| Crystal | System | Method | Remark | BE(Zn 2p3/2) relative to E_vac of the surface prior to adsorption (single-line experimental calibration) [eV] |
|---|---|---|---|---|
| hydroxylated wurtzite ZnO(0001) surface with 5.6 OH per nm² in bridge sites | surface Zn atom (bonded to 4 O; 1.3 Å below the adsorbate-free surface's top heavy atom; one of 2 alike) beside reacted acetylacetone (enol) (split into C5H7O2 (on Zn) and H (on O)), adsorbed at an areal density of 0.92/nm² | r2SCAN ΔSCF on r2SCAN+rVV10 geometries | the slab has an unscreened polarization field; the slab's own field lowers the top's lines by roughly 0.2 eV against the substrate's; its calibration, in a metal, may not carry over; other products may be lower | 1024.52 |
| InGaZnO4 (amorphous, bare surface) | surface Zn atom (bonded to 3 O, and to C of the adsorbate; 1.7 Å below the adsorbate-free surface's top heavy atom) beside reacted MgCp2 (split into C5H5Mg (on O and Zn) and C5H5 (on In)), adsorbed at an areal density of 0.86/nm² | PBEsol ΔSCF on r2SCAN+rVV10 geometries | its lab check passed, but had no case like this; one small patch, and a learned potential made the glass; its calibration, in a metal, may not carry over; other products may be lower | 1027.37 |